Calculated properties

At the HSE06 level, a Se_O center in amorphous Si–O (33.3 at.% Si and 66.7 at.% O) (remark: this method missed its lab check; a learned potential made the glass; HSE06 spreads holes too much in silica) shows a standard deviation over sites of the vertical charge transition level above the VBM, charge +2 to +1 of 0.42 eV, a standard deviation over sites of the vertical charge transition level above the VBM, charge +1 to 0 of 0.57 eV, a standard deviation over sites of the vertical charge transition level above the VBM, charge 0 to +1 of 0.14 eV and a standard deviation over sites of the vertical charge transition level above the VBM, charge -1 to 0 of 0.25 eV.